[optB88-vdW] Ga4B3Sb7 (space group R3): calculated smallest direct gap = 0.938 eV
[PBEsol] ordered Cd0.2Hg0.4Zn0.4Se (space group R3m), R3m ordering, 12% unlike pairs: enthalpy of formation = -0.42 eV atom⁻¹
[rev-vdW-DF2] ScSe3 (space group Cmcm): enthalpy of formation = -1.06 eV atom⁻¹
[PET-OMAD-S (machine-learned potential)] Ag4WO5 (space group I4/m): bulk modulus B_0 = 80 GPa
[PBEsol] TaP (space group Cmcm): enthalpy of formation = -0.72 eV atom⁻¹
[rigid-ion Morse (force field)] Zn2SiO4 (space group I-42d), -3% uniaxial strain along [001]: elastic strain energy = 2.407 meV/atom, axial stress under uniaxial loading (tensile positive) = -2.296 GPa
[DD-r²SCANH] CuGdO2 (space group R-3m): maximum atom-resolved spin moment = 6.792 μ_B
[PBEsol] Rh2CoAl4 (space group P4/mmm): bulk modulus B_0 = 167 GPa
[r2SCAN] Al4Pt9Ir3 (space group Amm2): calculated band gap = 0.00 eV
[PBEsol] ordered MnRu2Sb0.25As0.75 (space group Pm-3m), -0.75% axial strain in the [001] direction: mass per unit volume = 10.53 g/cm3, mean nearest-neighbour distance = 2.571 angstrom, distance from ruthenium to the closest atom in its first coordination shell = 2.541 angstrom, largest Ru–ligand distance in the first coordination shell = 3.085 angstrom, average strain perpendicular to the loading direction = 0.261 %
[GW (G0W0@r²SCAN)] Ba2GeO2S2 (space group P21/m): calculated smallest direct gap = 4.811 eV
[vdW-DF3-opt2] CdTeSe2 (space group C2/m): atomic volume = 26.4 A^3/atom
[PBEsol] Pd6MnNb (space group P4/mmm), at p = 10 GPa: density of states N(E) averaged over approximately E_F ± 0.2 eV = 0.333 states/eV per atom, spin polarisation near the Fermi level = 30.95 %, arithmetic mean of the Voigt and Reuss shear moduli = 106.7 GPa, Young's modulus E in the Hill approximation = 280.3 GPa, second-order elastic constant C11 = 344.1 GPa, second-order elastic constant C12 = 208.5 GPa
[r2SCAN] Ge2Si11C (space group Imm2), +2.4% (100) biaxial strain: a-axis lattice constant = 3.845 angstrom, lattice constant b = 3.717 angstrom, c = 38.24 angstrom, mass per unit volume = 2.833 g/cm3, mean nearest-neighbour distance = 2.306 angstrom, distance from carbon to the closest atom in its first coordination shell = 2.114 angstrom
[PBEsol] Ga4NiLa2Ge2 (space group I4/mmm): density of states N(E) averaged over approximately E_F ± 0.2 eV = 0.466 states/eV per atom
[HSE06] CdMg4SeTe4 (space group Imm2): enthalpy of formation = -1.00 eV atom⁻¹
[r2SCAN] Ag4Pd4Mg (space group I4/mmm): atomic volume = 16.1 A^3/atom
[HSE06] V3Ti3C4 (space group P3m1): atomic volume = 11.2 A^3/atom
[PBEsol+U] Mg2MoInO6 (space group R3): maximum atom-resolved spin moment = 1.056 μ_B
[PBEsol] AuPt3Si6 (space group R-3m): enthalpy of formation = -0.45 eV atom⁻¹
[PBEsol] Pt6MnIn5 (space group Immm): enthalpy of formation = -0.37 eV atom⁻¹
[r2SCAN] ordered Sn0.5Ge2.5Pb (space group Pmm2): atomic volume = 28.7 A^3/atom
[mTASK] SnInO3 (space group P-31m), -2.4% (0001) biaxial strain: median optical excitation energy = 8.472 eV
[r²SCAN-L] W6Si3C2N (space group P2), +1% (001) biaxial strain: calculated band gap = 0.00 eV
[PBEsol] AuAgPdSn (space group Ama2): density of states N(E) averaged over approximately E_F ± 0.2 eV = 0.384 states/eV per atom
[PBEsol+DMFT] Al2Co2Ti (space group R3m), -1% axial strain in the [0001] direction: largest screened d-shell local moment in the paramagnetic phase = 0.381 μ_B, max. instantaneous d moment = 1.650 μ_B, quasiparticle mass renormalisation = 1.576
[WC] NiPd2Sc (space group P4/mmm), FM: density of states N(E) averaged over approximately E_F ± 0.4 eV = 0.920 states/eV per atom, spin polarisation near the Fermi level = -15.40 %, maximum atom-resolved spin moment = 0.211 μ_B
[HSE06] NiCr4InSe8 (space group F-43m), +1.5% axial strain in the [001] direction (remark: doubtful): maximum atom-resolved spin moment = 3.237 μ_B
[r2SCAN] FeMn4 (space group I4/m): density of states N(E) averaged over approximately E_F ± 0.2 eV = 0.980 states/eV per atom, spin polarisation near the Fermi level = 54.36 %, maximum atom-resolved spin moment = 2.321 μ_B
[LDA] Ru2CoAl2 (space group I4/mmm): total magnetic moment per atom = 0.50 Bohr magnetons per atom
[PBEsol] HgO (space group P63mc): relative energy (rocksalt phase = 0) = 5.20 meV/atom
[PBEsol] Cr5CsS8 (space group C2/m), at p = 0.5 GPa: total magnetic moment per atom = 1.07 Bohr magnetons per atom